Calculated properties

orthorhombic AuAgY2Sr2Se6 in Amm2 by r²SCAN (remark: without LO-TO splitting) => highest zone-center phonon 191 cm-1
Pb6S5Se in C2/m by SevenNet-l3i5 (machine-learned potential) (remark: without LO-TO splitting) => highest zone-center phonon 212 cm-1